Simulation summary

* tetragonal Mg1 O2 Pb1 (#99), isolated sheet, thickness of 2 layers: LDA (remark: doubtful) conduction band minimum below the vacuum level 2.58 eV
* monoclinic ZrGeO4 (zirconium orthogermanate) (#12), (100) slab, 16.9 Å thick: PBEsol conduction band minimum below the vacuum level 3.36 eV
* InAlO3 (R3c), Zn substituting for Al, 1 in 8: LDA net spin magnetization integrated over the cell 0.999 Bohr magnetons, highest spin magnetic moment among all atomic sites 0.105 Bohr magnetons
* zinc-blende AlAs (F-43m), (110) surface, 22.3 Å film: PBE conduction band minimum below the vacuum level 4.32 eV; vs observed: AlAs (F-43m): electron affinity 3.5 eV (approximate value)
* orthorhombic Si4 Ta1 W1(010) surface (#65), 4.0 Å thick: PBE (remark: doubtful: it includes the strain energy of another functional's geometry) surface energy 2.28 J/m^2
* rhombohedral C4 Nb1 Zr3(11-20) surface (#166), 8.2 Å thick: PBE theoretical bandgap 0.00 eV
* argutite (germanium oxide), (110) slab, 6.3 Å thick: PBEsol ionization potential (IP) 8.09 eV
* GaAl4N5 (C2/m): PBE theoretical lowest direct bandgap 3.614 eV
* Na2Te (Fm-3m), (110) surface, 12.9 Å film: revPBE+D3(BJ) ionization potential (IP) 4.52 eV
* rhombohedral S8 Sn3 Zr1 (#166), neutral native Zr interstitial, supercell size: 24 atoms: PBE theoretical energy gap between occupied and unoccupied states 0.000 eV
* monoclinic In1 Sn1(010) surface (#12), 6.8 Å thick: PBEsol WF 4.04 eV
* orthorhombic Mo2 Nb1 Ta1 W2(010) surface (#38), 6.8 Å thick: PBE (remark: doubtful: it includes the strain energy of another functional's geometry) surface energy 2.86 J/m^2